perovskite CaTiO3 with 3 Nd for Ca and 3 Al for Ti in 8 formula units, one quasi-random cell, stress-free, space group P1, pseudocubic axes a ≤ b ≤ c, single domain at 0 K and fixed strain | LDA (remark: the same calculation in r2SCAN+rVV10 missed its lab check; the perovskite cell's tilts and polarity may come from its cation order; the cell is polar, so this may be a frozen ferroelectric's response; r2SCAN+rVV10 overestimates undoped CaTiO3's permittivity) | ΔD/(ε0 ΔE) along a between E = ±1 MV/cm 52.5 | polarization change ΔP along a under 1 MV/cm applied in the dielectrically stiffer sense 4.56 μC/cm2 | energy storage density at 1 MV/cm along the a axis, in the stiffer sense 2.22 J/cm³ | field-induced polarization along a at 1 MV/cm (softer sense) 4.57 μC/cm2 | Wst (1 MV/cm, E ∥ a, softer sense) 2.24 J/cm³